CdSnCl6 (space group R-3, #148) / DFT (PBEsol) / calculated direct gap E_g,dir 1.984 eV
Ni3In2Bi (space group P6/mmm), P6/mmm order with 33% unlike pairs / r2SCAN meta-GGA / cell volume per atom 18.0 Å³/atom
MnCo2Al (space group Fm-3m, #225) / HSE06 hybrid DFT / calculated bandgap 0.00 eV
RhAu3Cu4 (space group I4/mmm, #139) / HISS / cell volume per atom 14.2 Å³/atom